Relaxed structures from a DFT study of these cases:
- bis(ethylcyclopentadienyl)ruthenium adsorbed on a full inhibitor layer of aniline (bound by aniline + OH* → C6H6N* + H2O; 4.3 per nm²) on amorphous InGaZnO4 with 6.9 OH per nm²
- the reaction O-H* + Ru(EtCp)2 → O-Ru(EtCp)* + EtCpH (Ru(EtCp)2 = bis(ethylcyclopentadienyl)ruthenium) at a full inhibitor layer of aniline (bound by aniline + OH* → C6H6N* + H2O; 4.3 per nm²) on amorphous InGaZnO4 with 6.9 OH per nm²
- the reaction [C6H5N]H* + Ru(EtCp)2 → [C6H5N]Ru(EtCp)* + EtCpH (Ru(EtCp)2 = bis(ethylcyclopentadienyl)ruthenium) at a full inhibitor layer of aniline (bound by aniline + OH* → C6H6N* + H2O; 4.3 per nm²) on amorphous InGaZnO4 with 6.9 OH per nm²
- bis(ethylcyclopentadienyl)ruthenium adsorbed on a full inhibitor layer of aniline (bound by aniline + OH* → C6H6N* + H2O; 4.3 per nm²), less one molecule per cell, on amorphous InGaZnO4 with 6.9 OH per nm²
- the reaction O-H* + Ru(EtCp)2 → O-Ru(EtCp)* + EtCpH (Ru(EtCp)2 = bis(ethylcyclopentadienyl)ruthenium) at a full inhibitor layer of aniline (bound by aniline + OH* → C6H6N* + H2O; 4.3 per nm²), less one molecule per cell, on amorphous InGaZnO4 with 6.9 OH per nm²
- the reaction [C6H5N]H* + Ru(EtCp)2 → [C6H5N]Ru(EtCp)* + EtCpH (Ru(EtCp)2 = bis(ethylcyclopentadienyl)ruthenium) at a full inhibitor layer of aniline (bound by aniline + OH* → C6H6N* + H2O; 4.3 per nm²), less one molecule per cell, on amorphous InGaZnO4 with 6.9 OH per nm²

They can include metastable forms and reference structures, such as a clean host or a free molecule. Learned potentials proposed many of the starting structures, and made any amorphous part.

A slab (C44Ga12H57In12N5O50RuZn12), relaxed in r2SCAN+rVV10 with the first 49 atoms held:
193
Lattice="10.829 0 0 0.3179 10.7511 0 0 0 32.5" pbc="T T F"
H 6.159 1.301 6.038
H 9.985 6.903 6
O 6.706 1.677 6.732
H 1.831 8.44 6.737
O 10.09 6.826 6.95
O 8.868 9.608 7.05
H 6.772 5.285 7.134
O 2.513 8.651 7.381
H 3.297 10.146 7.561
Zn 3.717 7.121 7.902
Zn 6.086 3.032 8.03
O 6.423 4.947 7.963
O 2.601 5.678 8.016
In 7.698 0.346 8.124
Zn 0.766 6.134 8.088
Ga 9.493 8.29 8.071
O 3.888 10.652 8.162
O 5.386 7.717 8.442
O 4.489 2.702 9.114
O 0.259 7.92 9.051
O 1.716 3.176 9.243
Zn 1.709 9.127 9.236
Ga 4.83 9.322 9.173
O 7.258 2.042 9.269
In 2.622 1.39 9.402
H 9.552 5.044 9.396
O 10.501 5.272 9.447
O 6.345 10.305 9.376
O 8.415 7.617 9.45
In 3.377 4.463 9.578
In 6.727 6.307 9.645
O 9.246 10.389 9.787
O 0.994 0.127 9.881
O 3.435 8.629 10.243
In 5.629 1.426 10.6
O 8.09 4.944 10.619
O 4.987 5.459 10.582
Ga 10.218 0.599 10.681
O 9.913 2.411 10.734
Zn 8.079 2.971 10.749
In 10.23 7.105 10.838
In 7.68 9.351 10.783
In 0.573 3.853 10.89
O 3.678 0.929 11.12
O 2.184 5.177 11.183
Zn 4.381 7.154 11.381
O 6.287 7.765 11.385
O 6.467 2.804 11.964
Zn 2.419 8.977 11.968
O 0.563 8.527 11.819
O 6.568 0.075 11.979
O 10.417 5.535 12.202
O 1.525 2.376 12.252
Zn 5.681 4.582 12.288
Ga 8.694 4.985 12.436
O 8.76 8.31 12.451
O 10.006 0.338 12.556
Ga 2.918 1.246 12.843
O 3.302 7.354 12.913
Ga 7.105 7.547 13.081
Ga 10.279 9.321 13.075
O 8.928 3.308 13.192
O 7.18 5.718 13.196
In 2.277 5.427 13.267
O 3.031 10.179 13.26
In 6.538 1.306 13.584
In 10.746 2.166 13.613
O 4.244 4.643 13.628
O 4.421 1.708 13.908
O 6.009 8.46 14.22
Zn 4.096 8.619 14.16
O 1.021 4.049 14.598
H 1.016 7.517 14.633
O 1.496 1.292 14.74
O 11.055 9.151 14.718
Ga 4.718 3.324 14.784
O 1.304 6.589 14.755
Zn 1.871 10.166 14.921
O 7.445 0.036 14.994
O 6.588 3.008 14.959
Ga 8.364 3.488 14.982
O 9.106 5.096 15.396
O 9.568 2.19 15.523
Ga 6.951 9.251 15.611
Ga 0.18 5.409 15.713
O 8.299 8.018 15.694
H 3.839 5.918 15.844
O 3.252 9.148 15.84
Zn 8.821 0.609 16.207
In 1.613 2.671 16.276
H 3.978 9.58 16.333
Zn 10.195 8.609 16.384
H 6.239 1.279 16.547
N 3.817 3.286 16.477
Ga 8.536 6.421 16.594
C 3.718 5.711 16.904
O 10.342 6.769 16.912
H 4.197 2.484 16.989
N 5.827 9.521 17.099
O 0.668 4.316 17.221
H 2.023 0.303 17.367
C 3.767 4.401 17.373
H 3.35 7.752 17.384
N 10.033 10.219 17.504
C 6.066 1.09 17.599
H 5.599 8.657 17.582
H 10.918 10.741 17.588
N 1.548 1.124 17.732
N 7.253 5.852 17.8
H 6.356 6.319 17.778
C 3.458 6.754 17.79
H 1.085 4.821 17.93
C 5.987 10.561 18.02
H 6.496 3.114 18.152
H 9.35 4.323 18.445
C 6.193 2.134 18.509
C 3.601 4.154 18.738
H 9.182 7.956 18.713
C 9.488 10.084 18.832
C 1.625 1.12 19.118
H 3.627 3.135 19.104
C 7.564 5.369 19.068
C 3.273 6.504 19.144
H 2.636 9.839 19.232
H 9.414 1.417 19.287
C 8.691 4.56 19.277
C 9.069 8.849 19.319
H 0.903 3.125 19.378
C 5.697 10.379 19.376
C 3.356 5.198 19.615
C 9.102 0.449 19.665
H 5.386 9.398 19.726
H 3.057 7.31 19.836
C 2.36 10.72 19.807
C 5.903 1.94 19.853
C 1.258 2.236 19.887
H 5.87 6.279 20.013
C 6.737 5.646 20.165
C 5.485 0.682 20.27
C 8.958 4.042 20.536
H 1.119 8.155 20.513
H 6.004 2.757 20.555
C 8.59 8.73 20.62
H 9.823 3.403 20.671
H 3.205 4.991 20.669
H 0.737 5.505 20.883
C 8.645 0.325 20.968
H 8.296 7.754 20.986
C 2.437 10.698 21.189
H 5.241 0.513 21.313
C 1.352 2.214 21.271
C 7.015 5.127 21.421
C 0.774 7.679 21.417
C 8.539 9.842 21.449
H 8.6 1.206 21.597
C 8.128 4.316 21.617
C 0.553 6.284 21.608
H 4.612 6.968 21.729
H 2.749 9.786 21.687
H 1.087 3.103 21.836
C 1.786 1.072 21.939
H 6.361 5.363 22.253
H 8.181 9.745 22.467
H 8.342 3.904 22.596
C 0.383 8.351 22.612
C 4.156 6.886 22.703
H 0.412 9.42 22.767
H 3.824 4.679 22.945
C 10.851 6.098 22.92
H 1.856 1.057 23.02
Ru 2.008 6.98 23.087
C 3.743 5.678 23.346
H 10.572 5.153 23.358
H 4.11 9.011 23.398
C 10.732 7.381 23.547
C 3.89 7.972 23.592
C 3.215 6.028 24.627
H 9.089 7.981 24.737
C 3.301 7.449 24.788
C 10.133 7.675 24.886
H 1.819 9.763 24.937
H 10.641 8.541 25.319
H 2.821 5.337 25.357
H 3.463 10.235 25.365
H 9.565 5.671 25.499
C 2.583 9.69 25.713
C 10.176 6.502 25.856
H 0.369 6.136 25.973
C 2.914 8.23 26.004
H 2.058 7.741 26.478
H 2.217 10.193 26.61
H 3.732 8.182 26.733
H 9.798 6.793 26.837

A slab (C44Ga12H57In12N5O50RuZn12), relaxed in r2SCAN+rVV10 with the first 49 atoms held:
193
Lattice="10.829 0 0 0.3179 10.7511 0 0 0 32.5" pbc="T T F"
H 6.159 1.301 6.038
H 9.985 6.903 6
O 6.706 1.677 6.732
H 1.831 8.44 6.737
O 10.09 6.826 6.95
O 8.868 9.608 7.05
H 6.772 5.285 7.134
O 2.513 8.651 7.381
H 3.297 10.146 7.561
Zn 3.717 7.121 7.902
Zn 6.086 3.032 8.03
O 6.423 4.947 7.963
O 2.601 5.678 8.016
In 7.698 0.346 8.124
Zn 0.766 6.134 8.088
Ga 9.493 8.29 8.071
O 3.888 10.652 8.162
O 5.386 7.717 8.442
O 4.489 2.702 9.114
O 0.259 7.92 9.051
O 1.716 3.176 9.243
Zn 1.709 9.127 9.236
Ga 4.83 9.322 9.173
O 7.258 2.042 9.269
In 2.622 1.39 9.402
H 9.552 5.044 9.396
O 10.501 5.272 9.447
O 6.345 10.305 9.376
O 8.415 7.617 9.45
In 3.377 4.463 9.578
In 6.727 6.307 9.645
O 9.246 10.389 9.787
O 0.994 0.127 9.881
O 3.435 8.629 10.243
In 5.629 1.426 10.6
O 8.09 4.944 10.619
O 4.987 5.459 10.582
Ga 10.218 0.599 10.681
O 9.913 2.411 10.734
Zn 8.079 2.971 10.749
In 10.23 7.105 10.838
In 7.68 9.351 10.783
In 0.573 3.853 10.89
O 3.678 0.929 11.12
O 2.184 5.177 11.183
Zn 4.381 7.154 11.381
O 6.287 7.765 11.385
O 6.467 2.804 11.964
Zn 2.419 8.977 11.968
O 0.565 8.529 11.811
O 6.568 0.075 11.981
O 1.524 2.375 12.247
O 10.416 5.536 12.203
Zn 5.681 4.582 12.287
Ga 8.694 4.984 12.435
O 8.764 8.31 12.448
O 10.003 0.337 12.555
Ga 2.917 1.246 12.848
O 3.301 7.353 12.912
Ga 7.109 7.546 13.08
Ga 10.284 9.32 13.07
O 8.928 3.309 13.194
O 7.181 5.718 13.197
In 2.278 5.426 13.266
O 3.042 10.175 13.259
In 6.533 1.306 13.585
In 10.744 2.162 13.608
O 4.247 4.65 13.632
O 4.418 1.716 13.913
O 6.013 8.46 14.219
Zn 4.102 8.615 14.156
O 1.017 4.044 14.593
H 1.019 7.512 14.627
O 1.505 1.287 14.723
O 11.074 9.14 14.704
Ga 4.722 3.333 14.79
O 1.302 6.581 14.752
Zn 1.885 10.162 14.923
O 7.439 0.041 15.003
O 6.588 3.006 14.965
Ga 8.366 3.481 14.983
O 9.097 5.089 15.412
O 9.57 2.182 15.521
Ga 6.957 9.248 15.609
Ga 0.176 5.404 15.711
O 8.308 8.016 15.676
O 3.266 9.14 15.843
H 3.833 5.944 15.881
Zn 8.813 0.609 16.221
In 1.618 2.667 16.261
H 3.991 9.56 16.346
Zn 10.208 8.602 16.364
H 6.169 1.276 16.542
N 3.825 3.3 16.486
Ga 8.532 6.429 16.595
C 3.687 5.723 16.935
O 10.343 6.765 16.907
H 4.202 2.498 16.998
N 5.857 9.505 17.12
O 0.666 4.306 17.211
H 2.091 0.315 17.371
C 3.75 4.407 17.391
H 3.257 7.75 17.424
N 10.069 10.214 17.481
H 10.958 10.736 17.535
C 6.073 1.08 17.602
H 5.652 8.637 17.606
N 1.553 1.108 17.712
N 7.251 5.908 17.827
H 6.364 6.394 17.826
C 3.371 6.75 17.823
H 1.078 4.802 17.929
C 6.067 10.536 18.042
H 6.46 3.119 18.135
H 9.315 4.324 18.376
C 6.219 2.128 18.507
C 3.557 4.144 18.749
H 9.442 7.91 18.744
C 9.597 10.056 18.835
C 1.667 1.178 19.096
H 3.602 3.123 19.108
C 7.582 5.404 19.08
C 8.697 4.567 19.238
C 3.131 6.479 19.166
H 9.383 1.406 19.256
H 0.694 3.081 19.26
H 2.965 10.026 19.302
C 9.302 8.797 19.353
C 5.902 10.333 19.416
C 3.235 5.17 19.625
C 9.173 0.422 19.661
C 2.26 0.141 19.832
C 1.174 2.281 19.81
H 2.848 7.273 19.849
H 5.669 9.337 19.784
C 6.03 1.918 19.866
H 5.94 6.337 20.109
C 6.801 5.683 20.213
C 5.71 0.639 20.305
C 8.998 4.02 20.476
H 6.139 2.737 20.565
H 9.841 3.349 20.567
H 3.027 4.941 20.663
C 8.915 8.656 20.682
C 8.815 0.276 20.992
H 0.435 6.053 21.126
H 8.707 7.667 21.071
C 2.391 0.23 21.208
C 1.311 2.364 21.187
H 5.561 0.455 21.362
C 7.123 5.14 21.45
C 8.84 9.769 21.508
H 8.746 1.158 21.62
C 8.218 4.298 21.591
H 1.562 8.464 21.592
H 0.946 3.245 21.708
H 3.2 10.179 21.745
C 1.929 1.343 21.902
H 4.5 6.045 21.993
C 0.484 6.56 22.079
H 4.458 8.592 22.241
H 6.509 5.367 22.312
C 1.085 7.831 22.327
H 6.074 7.905 22.411
H 8.56 9.654 22.549
H 3.197 3.77 22.633
H 8.449 3.853 22.551
C 5.32 8.52 22.909
H 2.044 1.412 22.977
C 4.096 5.8 22.962
H 5.743 9.518 23.035
H 10.525 0.023 23.325
C 3.393 4.602 23.294
C 10.748 6.097 23.306
H 10.218 5.168 23.448
Ru 2.074 6.324 23.567
C 0.907 8.16 23.709
H 2.234 9.804 23.929
C 4.172 6.629 24.127
C 11.006 7.082 24.307
C 4.911 7.926 24.25
C 1.323 9.42 24.398
C 11.061 10.491 24.356
C 3.01 4.69 24.667
H 4.297 8.639 24.81
H 10.138 10.12 24.809
H 0.222 0.637 24.899
H 5.81 7.761 24.857
H 2.459 3.946 25.221
C 3.487 5.938 25.177
H 10.714 7.025 25.346
H 1.578 9.189 25.437
H 3.356 6.302 26.185

A slab (C44Ga12H57In12N5O50RuZn12), relaxed in r2SCAN+rVV10 with the first 49 atoms held:
193
Lattice="10.829 0 0 0.3179 10.7511 0 0 0 32.5" pbc="T T F"
H 6.159 1.301 6.038
H 9.985 6.903 6
O 6.706 1.677 6.732
H 1.831 8.44 6.737
O 10.09 6.826 6.95
O 8.868 9.608 7.05
H 6.772 5.285 7.134
O 2.513 8.651 7.381
H 3.297 10.146 7.561
Zn 3.717 7.121 7.902
Zn 6.086 3.032 8.03
O 6.423 4.947 7.963
O 2.601 5.678 8.016
In 7.698 0.346 8.124
Zn 0.766 6.134 8.088
Ga 9.493 8.29 8.071
O 3.888 10.652 8.162
O 5.386 7.717 8.442
O 4.489 2.702 9.114
O 0.259 7.92 9.051
O 1.716 3.176 9.243
Zn 1.709 9.127 9.236
Ga 4.83 9.322 9.173
O 7.258 2.042 9.269
In 2.622 1.39 9.402
H 9.552 5.044 9.396
O 10.501 5.272 9.447
O 6.345 10.305 9.376
O 8.415 7.617 9.45
In 3.377 4.463 9.578
In 6.727 6.307 9.645
O 9.246 10.389 9.787
O 0.994 0.127 9.881
O 3.435 8.629 10.243
In 5.629 1.426 10.6
O 8.09 4.944 10.619
O 4.987 5.459 10.582
Ga 10.218 0.599 10.681
O 9.913 2.411 10.734
Zn 8.079 2.971 10.749
In 10.23 7.105 10.838
In 7.68 9.351 10.783
In 0.573 3.853 10.89
O 3.678 0.929 11.12
O 2.184 5.177 11.183
Zn 4.381 7.154 11.381
O 6.287 7.765 11.385
O 6.467 2.804 11.964
Zn 2.419 8.977 11.968
O 0.566 8.527 11.812
O 6.569 0.076 11.983
O 1.525 2.374 12.243
O 10.415 5.534 12.203
Zn 5.681 4.582 12.288
Ga 8.693 4.983 12.438
O 8.765 8.31 12.445
O 10.005 0.336 12.555
Ga 2.917 1.248 12.848
O 3.301 7.354 12.912
Ga 7.111 7.548 13.081
Ga 10.285 9.319 13.067
O 8.924 3.3 13.185
O 7.179 5.719 13.196
In 2.283 5.425 13.266
O 3.04 10.177 13.257
In 6.526 1.308 13.587
In 10.745 2.164 13.602
O 4.251 4.651 13.638
O 4.414 1.72 13.917
O 6.011 8.467 14.213
Zn 4.101 8.62 14.152
O 1.028 4.042 14.59
H 1.017 7.511 14.623
O 1.505 1.289 14.722
O 11.071 9.145 14.704
Ga 4.72 3.334 14.799
O 1.301 6.582 14.75
Zn 1.882 10.165 14.919
O 7.424 0.056 15.02
O 6.587 3.002 14.972
Ga 8.363 3.476 14.977
O 9.105 5.091 15.363
O 9.576 2.185 15.517
O 8.309 8.019 15.639
Ga 6.954 9.25 15.607
Ga 0.175 5.397 15.7
O 3.262 9.144 15.837
H 3.842 5.946 15.875
Zn 8.833 0.602 16.202
In 1.611 2.66 16.267
H 3.99 9.552 16.346
Zn 10.205 8.592 16.357
N 3.821 3.306 16.495
Ga 8.519 6.422 16.545
H 6.167 1.264 16.617
C 3.645 5.73 16.922
O 10.324 6.754 16.894
H 4.197 2.511 17.018
N 5.846 9.469 17.115
O 0.632 4.288 17.205
H 2.076 0.294 17.348
C 3.705 4.418 17.389
H 3.153 7.752 17.371
N 10.057 10.201 17.477
H 5.64 8.589 17.579
H 10.948 10.716 17.551
C 6.009 1.044 17.666
N 1.557 1.092 17.707
N 7.21 5.857 17.723
H 6.303 6.304 17.688
C 3.26 6.757 17.783
H 1.035 4.783 17.93
C 5.998 10.487 18.061
H 6.353 3.071 18.271
H 9.335 4.384 18.36
C 6.099 2.069 18.604
C 3.451 4.162 18.739
H 9.388 7.895 18.707
C 9.545 10.041 18.815
C 7.514 5.364 18.989
C 1.621 1.093 19.094
H 3.499 3.144 19.109
C 2.946 6.489 19.11
C 8.668 4.592 19.193
H 2.757 9.859 19.233
H 9.325 1.39 19.252
H 0.781 3.053 19.328
C 9.231 8.779 19.317
C 5.769 10.249 19.421
C 9.097 0.403 19.643
C 3.057 5.187 19.586
H 5.53 9.241 19.75
C 1.183 2.192 19.849
H 2.602 7.28 19.77
C 2.42 10.727 19.796
C 5.846 1.824 19.947
H 5.767 6.182 19.935
C 6.666 5.59 20.083
C 5.523 0.531 20.342
C 8.952 4.07 20.447
H 9.834 3.456 20.577
H 2.798 4.965 20.614
C 8.797 8.633 20.631
H 5.916 2.627 20.67
C 8.693 0.251 20.96
H 8.567 7.642 21.006
C 1.278 2.195 21.233
C 2.502 10.731 21.178
C 6.966 5.069 21.334
H 0.18 5.894 21.311
H 5.33 0.318 21.387
C 8.109 4.304 21.528
C 8.696 9.742 21.458
H 8.606 1.13 21.59
H 4.327 6.49 21.737
H 1.046 8.419 21.682
H 2.897 9.857 21.687
H 0.961 3.074 21.788
C 1.785 1.092 21.914
H 6.295 5.256 22.164
C 0.281 6.396 22.261
H 3.441 4.015 22.427
H 8.334 3.89 22.503
C 0.745 7.731 22.459
H 8.379 9.624 22.486
C 4.047 6.162 22.727
H 1.864 1.101 22.994
C 3.573 4.861 23.086
H 4.434 8.899 23.09
H 6.69 7.825 23.334
H 10.501 10.613 23.422
C 10.749 5.863 23.536
Ru 2.05 6.364 23.559
H 10.35 4.879 23.723
C 4.12 6.965 23.91
C 0.683 8.033 23.857
C 4.686 8.344 23.999
H 1.923 9.746 24.022
C 6.206 8.323 24.178
H 6.605 9.337 24.248
C 3.337 4.858 24.493
C 10.993 6.872 24.516
C 1.038 9.33 24.51
C 10.731 10.353 24.456
H 4.219 8.877 24.832
H 9.824 9.954 24.917
H 10.688 0.518 24.984
C 3.676 6.15 24.999
H 2.979 4.022 25.073
H 6.485 7.784 25.086
H 1.318 9.135 25.55
H 10.817 6.783 25.578
H 3.617 6.465 26.03

A slab (C30Ga12H39In12N5O50Zn12), relaxed in r2SCAN+rVV10 with the first 49 atoms held:
160
Lattice="10.829 0 0 0.3179 10.7511 0 0 0 30" pbc="T T F"
H 6.159 1.301 6.038
H 9.985 6.903 6
O 6.706 1.677 6.732
H 1.831 8.44 6.737
O 10.09 6.826 6.95
O 8.868 9.608 7.05
H 6.772 5.285 7.134
O 2.513 8.651 7.381
H 3.297 10.146 7.561
Zn 3.717 7.121 7.902
Zn 6.086 3.032 8.03
O 6.423 4.947 7.963
O 2.601 5.678 8.016
In 7.698 0.346 8.124
Zn 0.766 6.134 8.088
Ga 9.493 8.29 8.071
O 3.888 10.652 8.162
O 5.386 7.717 8.442
O 4.489 2.702 9.114
O 0.259 7.92 9.051
O 1.716 3.176 9.243
Zn 1.709 9.127 9.236
Ga 4.83 9.322 9.173
O 7.258 2.042 9.269
In 2.622 1.39 9.402
H 9.552 5.044 9.396
O 10.501 5.272 9.447
O 6.345 10.305 9.376
O 8.415 7.617 9.45
In 3.377 4.463 9.578
In 6.727 6.307 9.645
O 9.246 10.389 9.787
O 0.994 0.127 9.881
O 3.435 8.629 10.243
In 5.629 1.426 10.6
O 8.09 4.944 10.619
O 4.987 5.459 10.582
Ga 10.218 0.599 10.681
O 9.913 2.411 10.734
Zn 8.079 2.971 10.749
In 10.23 7.105 10.838
In 7.68 9.351 10.783
In 0.573 3.853 10.89
O 3.678 0.929 11.12
O 2.184 5.177 11.183
Zn 4.381 7.154 11.381
O 6.287 7.765 11.385
O 6.467 2.804 11.964
Zn 2.419 8.977 11.968
O 0.566 8.545 11.777
O 6.579 0.08 11.992
O 10.41 5.538 12.205
O 1.527 2.368 12.251
Zn 5.675 4.58 12.293
Ga 8.687 4.987 12.438
O 8.764 8.31 12.447
O 9.986 0.347 12.552
Ga 2.919 1.235 12.843
O 3.295 7.345 12.906
Ga 10.291 9.326 13.04
Ga 7.106 7.552 13.08
O 8.919 3.314 13.204
O 7.173 5.723 13.197
In 2.275 5.415 13.269
O 3.045 10.17 13.267
In 6.543 1.31 13.599
In 10.738 2.167 13.603
O 4.244 4.642 13.645
O 4.42 1.704 13.913
O 6.014 8.477 14.214
Zn 4.096 8.593 14.159
O 0.995 4.048 14.58
H 1.034 7.518 14.602
O 1.48 1.273 14.734
O 1.299 6.583 14.74
O 11.094 9.127 14.653
Ga 4.707 3.316 14.797
O 6.579 3.01 14.99
Ga 8.361 3.49 14.995
Zn 1.897 10.157 14.95
O 7.409 0.086 15.092
O 9.06 5.116 15.419
O 9.56 2.181 15.527
Ga 6.929 9.264 15.626
Ga 10.987 5.429 15.7
O 8.292 8.05 15.709
O 3.21 9.045 15.836
H 3.925 5.892 15.966
Zn 8.862 0.588 16.251
In 1.568 2.663 16.255
Zn 10.214 8.594 16.287
H 3.917 9.471 16.356
N 3.795 3.241 16.485
Ga 8.526 6.456 16.631
H 6.191 1.257 16.704
O 10.333 6.791 16.9
H 4.166 2.421 16.972
C 3.73 5.647 17.008
O 0.723 4.362 17.141
N 5.745 9.466 17.085
H 0.345 10.68 17.348
C 3.712 4.319 17.425
N 10.248 10.222 17.404
H 3.35 7.675 17.539
H 5.547 8.57 17.523
C 5.936 1.015 17.73
H 6.341 5.776 17.69
N 1.457 1.284 17.876
N 7.306 5.969 17.922
C 3.409 6.659 17.91
H 2.345 0.819 18.045
C 5.814 10.467 18.048
H 0.514 4.557 18.059
H 9.944 2.478 18.163
H 6.477 2.959 18.457
C 6.099 1.975 18.724
C 3.423 4.022 18.76
H 1.273 9.051 18.843
C 10.101 9.827 18.775
H 8.089 10.517 19.011
C 0.893 1.691 19.087
C 10.458 2.304 19.105
H 3.397 2.99 19.087
H 9.66 6.455 19.115
C 3.095 6.36 19.229
C 7.61 5.785 19.266
C 0.363 9.225 19.41
C 5.448 10.208 19.379
C 8.926 10.025 19.488
H 5.099 9.215 19.647
C 3.11 5.035 19.653
H 5.639 5.096 19.782
C 8.887 6.066 19.773
H 2.826 7.151 19.918
C 5.784 1.691 20.047
C 6.633 5.314 20.156
H 2.501 0.98 20.325
C 1.529 1.465 20.317
C 9.859 2.67 20.3
H 8.881 3.138 20.285
C 5.276 0.432 20.356
H 2.863 4.777 20.677
C 0.286 8.877 20.749
H 5.929 2.439 20.816
C 8.847 9.649 20.824
C 9.167 5.87 21.116
H 1.148 8.436 21.238
H 5.009 0.194 21.38
H 7.924 9.815 21.365
C 0.922 1.835 21.509
C 10.5 2.442 21.513
C 6.925 5.134 21.501
H 10.166 6.087 21.477
C 9.942 9.09 21.465
C 8.196 5.406 21.996
H 6.146 4.779 22.167
H 1.433 1.64 22.445
H 10.027 2.732 22.443
H 9.88 8.81 22.509
H 8.424 5.26 23.045

A slab (C44Ga12H57In12N5O50RuZn12), relaxed in r2SCAN+rVV10 with the first 49 atoms held:
193
Lattice="10.829 0 0 0.3179 10.7511 0 0 0 32.5" pbc="T T F"
H 6.159 1.301 6.038
H 9.985 6.903 6
O 6.706 1.677 6.732
H 1.831 8.44 6.737
O 10.09 6.826 6.95
O 8.868 9.608 7.05
H 6.772 5.285 7.134
O 2.513 8.651 7.381
H 3.297 10.146 7.561
Zn 3.717 7.121 7.902
Zn 6.086 3.032 8.03
O 6.423 4.947 7.963
O 2.601 5.678 8.016
In 7.698 0.346 8.124
Zn 0.766 6.134 8.088
Ga 9.493 8.29 8.071
O 3.888 10.652 8.162
O 5.386 7.717 8.442
O 4.489 2.702 9.114
O 0.259 7.92 9.051
O 1.716 3.176 9.243
Zn 1.709 9.127 9.236
Ga 4.83 9.322 9.173
O 7.258 2.042 9.269
In 2.622 1.39 9.402
H 9.552 5.044 9.396
O 10.501 5.272 9.447
O 6.345 10.305 9.376
O 8.415 7.617 9.45
In 3.377 4.463 9.578
In 6.727 6.307 9.645
O 9.246 10.389 9.787
O 0.994 0.127 9.881
O 3.435 8.629 10.243
In 5.629 1.426 10.6
O 8.09 4.944 10.619
O 4.987 5.459 10.582
Ga 10.218 0.599 10.681
O 9.913 2.411 10.734
Zn 8.079 2.971 10.749
In 10.23 7.105 10.838
In 7.68 9.351 10.783
In 0.573 3.853 10.89
O 3.678 0.929 11.12
O 2.184 5.177 11.183
Zn 4.381 7.154 11.381
O 6.287 7.765 11.385
O 6.467 2.804 11.964
Zn 2.419 8.977 11.968
O 0.562 8.571 11.72
O 6.551 0.071 11.987
O 10.45 5.554 12.205
Zn 5.678 4.58 12.286
O 1.523 2.419 12.443
Ga 8.714 5.01 12.417
O 8.765 8.306 12.439
O 10.023 0.37 12.565
Ga 2.942 1.26 12.78
O 3.261 7.362 12.906
Ga 10.307 9.345 13.003
Ga 7.109 7.537 13.074
O 8.974 3.398 13.224
O 7.195 5.713 13.204
In 2.175 5.389 13.303
O 2.895 10.259 13.257
O 4.17 4.608 13.545
In 6.542 1.278 13.615
O 4.382 1.664 13.905
In 10.769 2.202 13.851
Zn 4.06 8.617 14.139
O 5.971 8.407 14.199
O 0.299 9.037 14.588
Ga 4.644 3.309 14.717
H 0.983 7.402 14.666
O 1.012 3.978 14.814
O 6.502 3.017 14.914
O 1.251 6.477 14.852
Zn 1.834 10.209 14.937
Ga 8.266 3.529 14.961
O 7.647 10.696 15.043
O 1.131 1.235 15.321
O 9.269 2.071 15.395
H 3.543 5.893 15.57
Ga 6.883 9.136 15.632
O 9.018 4.978 15.742
O 8.257 7.93 15.748
O 3.316 9.3 15.772
Ga 0.21 5.264 16.033
Zn 8.731 0.503 16.224
Zn 10.172 8.489 16.151
H 4.051 9.666 16.304
N 3.906 3.382 16.465
H 6.041 1.184 16.595
C 3.753 5.82 16.628
In 1.728 2.686 16.672
Ga 8.525 6.415 16.814
H 3.405 7.882 16.944
H 0.368 10.6 16.911
H 4.28 2.606 17.015
O 10.34 6.782 16.991
N 5.79 9.388 17.146
C 4.03 4.586 17.207
N 10.318 10.168 17.207
H 10.033 2.58 17.43
C 3.7 6.958 17.413
H 2.548 0.3 17.65
C 6.075 0.937 17.648
O 0.71 4.251 17.559
H 5.611 8.501 17.612
H 6.601 5.33 17.843
N 2.551 1.23 18.056
N 7.215 6.093 18.111
C 6.092 10.382 18.07
H 6.589 2.918 18.209
H 8.927 1.507 18.292
C 9.633 2.343 18.412
H 1.54 9.039 18.418
C 6.366 1.924 18.577
H 8.247 4.136 18.58
C 4.319 4.536 18.568
C 10.415 9.892 18.598
H 1.614 6.409 18.697
C 3.969 6.904 18.771
H 4.54 3.583 19.026
C 8.976 3.512 19.062
C 0.749 9.322 19.107
H 8.469 10.635 19.093
H 9.935 7.08 19.201
C 4.275 5.685 19.339
C 2.816 1.181 19.405
H 0.626 1.347 19.36
H 3.898 7.793 19.389
C 6.063 10.133 19.444
C 10.652 2.05 19.476
C 7.206 6.258 19.494
H 7.881 8.289 19.472
H 3.316 9.803 19.512
C 9.378 10.192 19.472
C 1.103 6.202 19.619
H 2.592 3.285 19.737
Ru 10.799 4.361 19.738
H 5.786 9.147 19.789
C 6.376 1.651 19.94
H 6.537 4.272 19.928
C 10.56 6.506 19.853
C 7.527 7.477 20.093
C 3.338 10.72 20.088
C 2.85 2.343 20.198
C 6.058 0.37 20.36
C 6.786 5.231 20.354
H 4.477 5.623 20.395
C 9.096 3.356 20.474
C 0.876 9.08 20.466
H 6.61 2.415 20.668
C 10.167 2.439 20.728
C 1.633 5.522 20.749
H 1.773 8.608 20.843
C 9.52 9.969 20.831
H 2.642 5.196 20.908
C 10.228 5.955 21.11
H 8.499 3.83 21.231
C 10.68 9.406 21.341
H 6.015 0.145 21.419
C 3.148 2.298 21.548
C 7.348 7.678 21.455
H 8.715 10.262 21.49
C 3.578 10.67 21.45
H 9.264 6.005 21.591
C 0.568 5.343 21.672
C 6.627 5.422 21.717
H 0.219 0.948 21.924
H 7.567 8.65 21.875
H 3.732 9.705 21.925
C 10.625 1.942 22.065
H 3.192 3.227 22.109
C 3.355 1.085 22.201
H 6.276 4.595 22.329
C 6.886 6.663 22.285
H 0.62 2.547 22.437
H 10.788 9.227 22.405
H 8.666 1.289 22.745
C 9.502 1.897 23.096
C 0.697 4.925 23.098
H 1.526 4.225 23.223
H 3.565 1.049 23.264
H 9.104 2.891 23.313
H 6.744 6.835 23.345
H 10.618 4.419 23.432
H 1.839 6.689 23.661
H 10.926 6.859 23.883
H 9.86 1.472 24.036
C 0.933 6.163 23.971
H 1.039 5.885 25.021
